Compound  Space group  Functional  Remark  Calculated excess of the least direct gap over the band gap by DD-RSH-CAM [eV]
sinoite (Si2ON2)  -  DD-RSH-CAM  -  0.00
MgTeO4  P2_1/c, No. 14  DD-RSH-CAM with spin-orbit coupling  -  0.00
Ag2HgSiSe4  I-42m, No. 121  DD-RSH-CAM with spin-orbit coupling  -  0.02
RbZr2Sb3O12  R-3c  DD-RSH-CAM with spin-orbit coupling  -  0.00
defect chalcopyrite ZnGa2Te4  -  DD-RSH-CAM with spin-orbit coupling  -  0.24
CsSbSe2  P2_1/c, No. 14  DD-RSH-CAM with spin-orbit coupling  -  0.26
smithsonite (ZnCO3)  R-3c  DD-RSH-CAM with spin-orbit coupling  -  0.86
ScAl(BO3)2  R-3, No. 148  DD-RSH-CAM  -  0.37
Mg4HgSe5  P3m1  DD-RSH-CAM with spin-orbit coupling  -  0.00
Al2SbAs  P-4m2, No. 115  DD-RSH-CAM with spin-orbit coupling  -  0.00
Ag2In2GeSe6  Cc, No. 9  DD-RSH-CAM with spin-orbit coupling  -  0.00
MgTe  F-43m  DD-RSH-CAM with spin-orbit coupling  -  0.00
AgZn2AlS4  I-42m  DD-RSH-CAM with spin-orbit coupling  -  0.00
orthorhombic BeSiN2  Pna2_1, No. 33  DD-RSH-CAM  -  0.18
clinopyroxene MgGeO3  -  DD-RSH-CAM with spin-orbit coupling  -  0.13
cubic SrTiO3  Pm-3m  DD-RSH-CAM with spin-orbit coupling  -  0.42
BiTa3O9 (bismuth tantalum oxide)  Pnma, No. 62  DD-RSH-CAM with spin-orbit coupling  -  0.00
CaTi(BO3)2  R-3, No. 148  DD-RSH-CAM  -  0.00
La2(HPO3)3  Pnma, No. 62  DD-RSH-CAM with spin-orbit coupling  -  0.00
monoclinic ZrO2  P21/c  DD-RSH-CAM with spin-orbit coupling  -  0.05
BiSc3S6 (bismuth scandium sulfide)  P2_1/m, No. 11  DD-RSH-CAM with spin-orbit coupling  -  0.11
ZnInGaO4 (zinc indium gallium oxide)  R3m, No. 160  DD-RSH-CAM with spin-orbit coupling  -  0.00
Y3BiS6 (yttrium bismuth sulfide)  P2_1/m, No. 11  DD-RSH-CAM with spin-orbit coupling  -  0.05
alpha-Zn2V2O7  -  DD-RSH-CAM with spin-orbit coupling  -  0.15
Cs3GeTe3  C2/c, No. 15  DD-RSH-CAM with spin-orbit coupling  -  0.00
Ba2TeBr2  P-3m1, No. 164  DD-RSH-CAM with spin-orbit coupling  -  0.28
ZnIn2SnO6 (zinc indium tin oxide)  Ibca, No. 73  DD-RSH-CAM with spin-orbit coupling  -  0.00
Li4Sn3O8 (lithium tin oxide)  P4_132, No. 213  DD-RSH-CAM with spin-orbit coupling  -  0.00
Tl3TaSe4 (thallium tantalum selenide)  I-43m, No. 217  DD-RSH-CAM with spin-orbit coupling  -  0.08
BaErAgS3 (barium erbium silver sulfide)  C2/m, No. 12  DD-RSH-CAM  4f levels left out  0.06
K6ZnS4 (potassium zinc sulfide)  P6_3mc, No. 186  DD-RSH-CAM with spin-orbit coupling  -  0.00
bismuthinite (Bi2S3)  -  DD-RSH-CAM with spin-orbit coupling  -  0.03